Simulation summary

## amorphous Ga-Zn oxide (Ga:Zn = 1:5), O atom (bonded to 1 Ga and 2 Zn; 2.68 Å from the defect) at an O vacancy (charge 0; the missing O was bonded to 4 Zn; nearest metals Zn at 1.5 Å, Zn at 1.7 Å, Zn at 2.4 Å, Zn at 2.9 Å and Zn at 3.0 Å)
HSE06 on r2SCAN geometries results
remark: such values missed their lab check; a learned potential made the glass; includes a lasting rearrangement of the glass
quadrupole coupling C_Q of ¹⁷O: 5.26 MHz